First-principles data

Calculations on one impact of a neutral 5 eV F atom on amorphous SiO2 with 1.4 free OH per nm² (incident along the normal, aimed at a point 0.1 Å from the highest Si atom, on a line that passes 1.28 Å from O at the top and 1.96 Å from H 0.1 Å above the top, slab at 0 K) with r2SCAN (remark: not checked against measurements; one trajectory, not a mean; a learned potential made the glass) yield a lasting energy change (of the relaxed slab holding the F and whatever left it, at rest, over the untouched slab and the free projectile) of -1.21 eV.

With r2SCAN+rVV10 on r2SCAN geometries, we obtain for one impact of a neutral 50 eV Ar atom on Si(100)-(2×1) with Cl-saturated dimers (1 Cl on each dimer Si) (incident at 30° from the normal, on a line that passes 1.19 Å from Cl 1.9 Å above the top and 1.03 Å from Si 1.2 Å below the top, slab at 0 K) (remark: not checked against measurements; one trajectory, not a mean) a lasting energy change (of the relaxed slab and whatever left it, at rest, over the untouched slab and the free projectile) of 6.93 eV.